Formula, Symmetry, System, Functional, Average outward displacement of the defect's nearest neighbors [Å], Displacement d_max of the most displaced host atom [Å]
Ge2Ir2La, "P4/nmm, #129", "neutral missing Ge atom (5-fold site), 30-site supercell", DFT (r2SCAN), -0.015, 0.257
AuCoLa6Rh2, "R3, #146", "neutral missing La atom (site 1 of 2), 30-site supercell", DFT (PBEsol), -0.918, 2.325
NiSi2TiV2, "R-3m, #166", "neutral missing Ti atom, 24-site supercell", DFT (r2SCAN), -0.036, 0.067
Li2MgGeS4, I-4, "neutral S-on-Ge antisite, 32-atom cell", hybrid DFT (HSE06), 0.055, 0.059
IrRhTa, "P63/mmc, #194", "neutral missing Ir atom, 36-site supercell", DFT (r2SCAN), -0.018, 0.174
CaCl3Rb, "R3c, #161", "neutral Ca antisite on the Rb site, 40-site supercell", DFT (r2SCAN), -0.334, 0.509
Al4Mn3, "I4/mmm, #139", "neutral missing Al atom (next to 8 Al and 6 Mn), 35-site supercell", DFT (PBEsol), -0.045, 0.157
ordered Sn0.2Ge0.6Si0.2, "Cm, #8", "neutral missing Si atom (site 2 of 2), 30-site supercell", DFT (r2SCAN), -0.204, 0.448
Mn3NbTi2, "P4/mmm, #123", "neutral Nb antisite on the Mn site (next to 8 Ti), 24-site supercell", DFT (r2SCAN), 0.032, 0.043
Ag2Au9Sn, "P4/mmm, #123", "neutral Ag antisite on the Au site (site 3 of 4), 24-site supercell", DFT (r2SCAN), -0.001, 0.017
Sb6Y5Zr, "C2/m, #12", "neutral missing Y atom (site 2 of 3), 36-site supercell", DFT (r2SCAN), -0.021, 0.056
HfPt4In, P21/m, "neutral In-on-Hf antisite, 24-atom cell", DFT (r2SCAN), 0.025, 0.038
MnNbPd14, "P4/mmm, #123", "neutral missing Pd atom (site 3 of 5), 32-site supercell", DFT (r2SCAN), -0.025, 0.041
Sc4CuC2Sb, P-6m2, "neutral Sc vacancy (site 2 of 2), 32-atom cell", DFT (r2SCAN), 0.097, 0.574
AgAuPd6, "P4/mmm, #123", "neutral missing Pd atom (next to 4 Ag and 8 Pd), 32-site supercell", DFT (r2SCAN), -0.038, 0.085
FeNiO6Sr2, "Fm-3m, #225", "neutral missing Ni atom, 40-site supercell", DFT (r2SCAN), 0.113, 0.113
ordered Ta0.5Nb0.5As1.25P0.75, "Cm, #8", "neutral As antisite on the Ta site (next to 4 As, 1 Nb, 4 P and 2 Ta), 36-site supercell", DFT (r2SCAN), 0.097, 0.204
CoGe2IrLa, "I-4m2, #119", "neutral La antisite on the Ir site, 25-site supercell", DFT (r2SCAN), 0.311, 0.353
MnRhSnTi, "F-43m, #216", "neutral Rh antisite on the Mn site, 32-site supercell", DFT (PBEsol), 0.039, 0.043
Cu2La4O, "I4/mmm, #139", "neutral missing La atom (next to 1 Cu and 1 O), 35-site supercell", DFT (r2SCAN), 0.024, 0.310
Ni2Si2Yb, "I4/mmm, #139", "neutral missing Si atom, 25-site supercell", DFT (r2SCAN), 0.025, 0.122
ordered Ga0.5Al0.5Sb, "P-4m2, #115", "neutral missing Sb atom (next to 4 Ga), 48-site supercell", DFT (r2SCAN), -0.180, 0.216
FeLa2RuSi4, "Amm2, #38", "neutral Ru antisite on the Fe site, 32-site supercell", DFT (PBEsol), 0.058, 0.065
Al2CoMn, "Fm-3m, #225", "neutral missing Co atom, 32-site supercell", DFT (r2SCAN), -0.004, 0.033